Calculated properties

crystal & symmetry & system & method & remark & result & measured \\
\hline
ordered InSe0.75S0.25 & No. 12 & lead atom occupying an indium lattice site (site 4 of 4), Pb doping level: 6.25% & PBE0 & doubtful & cell spin magnetic moment 0.489 Bohr magnetons; largest single-site spin moment (m_max) 0.047 Bohr magnetons & - \\
ordered Hf0.5Zr0.5Se1.5Te0.5 & No. 156 & bismuth atom occupying a tellurium lattice site, 1/4 substitution & r2SCAN+D3(BJ) & - & energy of substitution 1.73 eV & - \\
alpha-PbO2-type tin dioxide(001) slab & No. 60 & d_slab = 7.9 Å & LAK & doubtful: it includes the strain energy of another functional's geometry & surface formation energy 1.80 J/m2 & - \\
B2 NiMn(110) slab & - & d_slab = 8.3 Å & vdW-DF-cx & - & total magnetic moment per atom 2.15 μB/atom & - \\
molybdenum disulphide (MoS2) & - & neutral sulfur monovacancy in a sheet, supercell size: 36 atoms & DFT (PBE) & - & VBM depth below vacuum 5.83 eV & - \\
CaFe2P2 & No. 139 & - & MACE-MPA-0 (machine-learned potential) & - & heat of formation -0.85 eV/atom & - \\
Ga2AlAs2Sb(100) slab & No. 119 & d_slab = 8.4 Å & hybrid DFT (HSE06) & - & electron affinity 3.72 eV & - \\
VCo4Ni3Si4 & Pm & - & DFT (PBE) & - & density of states N(E) averaged over approximately EF ± 0.4 eV 0.812 states/eV per atom & - \\
Mg10ZnCdO12 & No. 2 & - & PBE+D3 & doubtful & orientationally averaged effective hole mass (harmonic average) 1.966 m_e & - \\
PbBi2Te4 & No. 160 & - & DFT (LDA) & - & heat of formation -0.23 eV/atom & PbBi2Te4 (R-3m): formation enthalpy = -150 kJ/mol \\
bismuth antimonide (BiSb) & No. 11 & (010) surface plane, d_slab = 11.2 Å & DFT (PBE) & - & electron affinity 4.32 eV & - \\
LiFeN & No. 186 & - & MS2 & - & calculated bandgap energy 0.56 eV & - \\